## (302)/[010] symmetric tilt GB of rutile SnO2
HSE results
remark: from thin grains and few k-points, so it can be tenths of an eV off; the two grains' band edges are offset, which narrows the gap; a lower structure may exist
computed gap energy E_g: 2.73 eV
position of the highest occupied level relative to the bulk valence band edge: 0.09 eV
lowest unoccupied level relative to the bulk conduction band minimum: -0.07 eV